{"formula": "tetragonal MnPd6Ni", "sg": "No. 123", "case": "point defect Cu_Ni, 1 out of 4", "xc": "r2SCAN meta-GGA", "DOS within ~0.4 eV of EF [states/eV per atom]": 0.870, "spin polarization P close to the Fermi level [%]": -34.29, "maximum atom-resolved spin moment [μB]": 4.251}
{"formula": "KNaGe2As2", "case": "thin (11-20)-oriented layer, around 8 angstroms thick, outermost sodium swapped out for lithium", "xc": "HSE06 hybrid DFT", "remark": "doubtful: the cells may differ in a second way, such as a distortion that only some of them made, so their differences needn't come from the stated change", "ionization potential [eV]": 3.30}
{"formula": "orthorhombic Ti3Ir2PdZnIn2", "sg": "No. 38", "xc": "DFT-LDA", "DOS within ~0.4 eV of EF [states/eV per atom]": 0.657}
{"formula": "tetragonal Nb5Fe", "sg": "No. 123", "xc": "PBEsol+DMFT", "largest long-lived d-shell local moment in the paramagnetic state [μB]": 0.621, "largest instantaneous d-shell moment m_inst [μB]": 1.931, "effective mass enhancement": 1.361}
{"formula": "tetragonal Mg3Y2", "sg": "No. 123", "case": "neutral point defect V_Mg (site 4 of 4), Y-rich case, periodic cell with 40 atoms", "xc": "SevenNet-l3i5 (machine-learned potential)", "defect formation enthalpy ΔHf [eV]": 0.75}
{"formula": "tetragonal RhAl5", "sg": "No. 140", "case": "point defect Ge_Al (2-fold site), 1 out of 20", "xc": "r2SCAN meta-GGA", "DOS within ~0.4 eV of EF [states/eV per atom]": 0.262}
{"formula": "Cd5SSe3Te", "sg": "R3m", "case": "(11-20) surface, 8.6 Å film", "xc": "HSE06 hybrid DFT", "average distance from each atom to its closest neighbor [Å]": 2.592, "geometric slab thickness excluding atomic radii [Å]": 7.614, "smallest interatomic separation [Å]": 2.473}
{"formula": "1T-VBr2", "case": "ultrathin sheet, 2-layer stack", "xc": "rVV10", "remark": "not the ground state", "maximum atom-resolved spin moment [μB]": 2.686}
{"formula": "tetragonal Sn3Ge5", "sg": "No. 115", "case": "neutral point defect V_Ge (next to 4 Sn), 32-atom supercell", "xc": "DFT (PBEsol)", "DOS within ~0.4 eV of EF [states/eV per atom]": 0.243}
{"formula": "monoclinic InAl2NAs2", "sg": "No. 8", "case": "point defect O_N, 1 out of 6", "xc": "r2SCAN meta-GGA", "DOS within ~0.4 eV of EF [states/eV per atom]": 0.103}
{"formula": "Li3Tl12S2F13", "sg": "P1", "case": "far pair", "xc": "HSE06 hybrid DFT", "computed largest gap near EF [eV]": 3.095, "computed ε(lowest unoccupied) − ε(highest occupied) [eV]": 3.095}
{"formula": "MgIn5O8", "sg": "F-43m", "xc": "DFT (PBEsol)", "formation energy [eV per atom]": -1.75}
{"formula": "orthorhombic BaVS3 (110) surface", "sg": "No. 20", "case": "film 5.7 angstroms in thickness", "xc": "PBEsol+DMFT", "largest long-lived d-shell local moment in the paramagnetic state [μB]": 0.901, "largest instantaneous d-shell moment m_inst [μB]": 1.842}
{"formula": "rhombohedral Ti2InN", "sg": "No. 166", "case": "point defect Al_In, 1 out of 7", "xc": "mBEEF", "remark": "doubtful: it includes the strain energy of another functional's geometry", "energy of substitution [eV]": -0.30}
{"formula": "InGa4P2Sb3", "sg": "Cm", "case": "Si substituting for Ga (next to 1 P and 3 Sb), 1 in 12", "xc": "HSE06 hybrid DFT", "DOS within ~0.4 eV of EF [states/eV per atom]": 0.167}
{"formula": "Ti2ZnN MAX phase", "case": "point defect Mo_Ti, 1 out of 16", "xc": "DFT (PBEsol)", "energy of substitution [eV]": 1.53}
{"formula": "cubic MnIrCoAl (110) surface", "sg": "No. 216", "case": "film 4.1 angstroms in thickness", "xc": "PBEsol+SOC", "computed Eg [eV]": 0.00}
{"formula": "monoclinic InAl3P2As2", "sg": "No. 6", "case": "neutral point defect P_i, 32-atom supercell", "xc": "MS0", "remark": "doubtful", "total spin moment per cell [μB]": 0.333, "maximum atom-resolved spin moment [μB]": 0.062}
{"formula": "monoclinic BaSnZnSb2", "sg": "No. 9", "case": "neutral point defect Sn_Zn, 30-atom supercell", "xc": "optB88-vdW", "DOS within ~0.4 eV of EF [states/eV per atom]": 0.251}
{"formula": "monoclinic Rb2WF4Cl2", "sg": "No. 12", "xc": "PET-MAD-S 1.6 (machine-learned potential)", "volume per atom [Å³ per atom]": 21.3}
{"formula": "Ba2PbF6", "sg": "Immm", "case": "(100) surface, 6.4 Å film", "xc": "PET-MAD-S 1.6 (machine-learned potential)", "surface energy σ [J m-2]": 0.50}
{"formula": "chalcopyrite CdGeAs2", "xc": "PET-MAD-S 1.6 (machine-learned potential)", "bulk modulus B [GPa]": 61, "experimental value": "bulk modulus = 69.7 GPa"}
{"formula": "CuIn2PSe2", "sg": "I-4m2", "xc": "DFT (PBEsol)", "Voigt–Reuss–Hill shear modulus [GPa]": 25.21, "VRH-averaged elastic modulus E [GPa]": 66.87, "C11 [GPa]": 106.1, "C12 [GPa]": 34.10, "C13 [GPa]": 53.39, "C33 [GPa]": 83.45}
{"formula": "tetragonal KBH4", "sg": "No. 137", "xc": "PBEsol+D3(BJ)", "computed Eg [eV]": 6.30}
{"formula": "Lu2V2SeO7", "sg": "P1", "case": "middle pair", "xc": "r2SCAN meta-GGA", "remark": "doubtful", "pairwise interaction energy ΔE_int (positive = repulsive) [eV]": -1.466}
{"formula": "rhombohedral Ti3Rh4Au", "sg": "No. 166", "case": "neutral point defect V_Rh (14-fold site), 32-atom cell, chemical potentials of the pure elements", "xc": "r2SCAN+SOC", "remark": "doubtful: it includes the strain energy of another functional's geometry", "defect formation enthalpy ΔHf [eV]": 2.07}
{"formula": "rhombohedral Na5HCl4", "sg": "No. 166", "xc": "DFT (PBEsol)", "effective mass of electrons [m_e]": 0.40}
{"formula": "hexagonal MgPdGa (10-10) surface", "sg": "No. 189", "case": "film 21.3 angstroms in thickness", "xc": "r2SCAN+SOC", "remark": "doubtful: it includes the strain energy of another functional's geometry", "surface energy σ [J m-2]": 1.12}
{"formula": "tetragonal La2InSi2", "sg": "No. 127", "case": "neutral point defect V_Si, 30-atom supercell", "xc": "AM05", "DOS within ~0.4 eV of EF [states/eV per atom]": 0.487}
{"formula": "MgCd2Sc6In3", "sg": "C2/m", "xc": "DFT (PBEsol)", "DOS within ~0.4 eV of EF [states/eV per atom]": 0.794, "Voigt–Reuss–Hill shear modulus [GPa]": 33.56, "VRH-averaged elastic modulus E [GPa]": 87.21, "highest Gamma-point phonon wavenumber of the calculated cell [1/cm]": 291.9, "Hill-averaged Poisson ratio": 0.299, "polycrystalline longitudinal sound velocity [km/s]": 4.594}
{"formula": "CaNiN", "sg": "P42/mmc", "case": "P substituting for N, 1 in 8", "xc": "r2SCAN meta-GGA", "DOS within ~0.4 eV of EF [states/eV per atom]": 0.478}
{"formula": "orthorhombic Ag2SiSe3", "sg": "No. 36", "xc": "LAK", "computed Eg [eV]": 1.31}